compound  symmetry  system  functional  remark  electron affinity at the semilocal level [eV]  VBM depth below vacuum (semi-local functional) [eV]
ordered Ga0.5Al0.5Cl2  Pnna, No. 52  (001) face  r2SCAN+rVV10  about 0.7 eV less on a face of like energy  2.77  7.41